Computed values

1. MoN (space group Pnma), dissolved Ge, rich limits set by the pure elements or spontaneous vacancies, ignoring other compounds: optB86b-vdW on r2SCAN geometries (remark: not checked against measurements; the perfect host can distort, which makes this less sure; this route is in doubt) equilibrium interstitial diffusion activation energy Q in the Mo-rich limit, measured from its lowest-energy site 6.53 eV, equilibrium interstitial diffusion activation energy Q in the N-rich limit, measured from its lowest-energy site 7.61 eV
2. tantalum nitride Ta4N5 (space group I4/m), Cd dissolved, chemical-potential range limited by precipitation of the pure elements or by vacancies forming spontaneously, without other compounds as competing phases: PBEsol on r2SCAN geometries (remark: not checked against measurements; this route is in doubt) equilibrium interstitial diffusion activation energy Q in the Ta-rich limit, measured from its lowest-energy site 5.47 eV, equilibrium interstitial diffusion activation energy Q in the N-rich limit, measured from its lowest-energy site 6.33 eV
3. ruthenium silicide RuSi (space group Pm-3m), Ni dissolved, chemical-potential range limited by precipitation of the pure elements or by vacancies forming spontaneously, without other compounds as competing phases: PBEsol on r2SCAN geometries (remark: not checked against measurements) equilibrium interstitial diffusion activation energy Q in the Ru-rich limit, measured from its lowest-energy site 5.75 eV, equilibrium interstitial diffusion activation energy Q in the Si-rich limit, measured from its lowest-energy site 6.00 eV
4. titanium nitride TiN (space group Fm-3m), Sn dissolved, chemical-potential range limited by precipitation of the pure elements or by vacancies forming spontaneously, without other compounds as competing phases: PBEsol on r2SCAN geometries (remark: not checked against measurements) equilibrium interstitial diffusion activation energy Q in the Ti-rich limit, measured from its lowest-energy site 11.00 eV, equilibrium interstitial diffusion activation energy Q in the N-rich limit, measured from its lowest-energy site 13.54 eV